Computed values

compound	symmetry	system	functional	remark	isotropic ¹³C hyperfine coupling a [MHz]	axial ¹³C hyperfine coupling b (A∥ = a + 2b) [MHz]
C	Fd-3m	Mg on C's site next to O on C's site, charge -1, spin 1/2, about Cs symmetry, nucleus: C with 4 C at 1.53 to 1.54 Å, 3.7 Å from the atom with the most spin, mean of 2 alike	r2SCAN on HSE06 geometries	in a test radical the isotropic part was over 25% off the all-electron value	13.3	1.54
4H-SiC	-	defect pair of a substitutional Mg impurity at the Si site and a substitutional vanadium impurity at the Si site, 4H polytype, charge 0, spin 1/2, on the hexagonal site of Si and the quasi-cubic site of Si, about C1 symmetry, nucleus: C with 4 Si at 1.88 to 1.90 Å, 2.89 Å from the atom with the most spin	r2SCAN on HSE06 geometries	in a test radical the isotropic part was over 25% off the all-electron value	17.7	9.51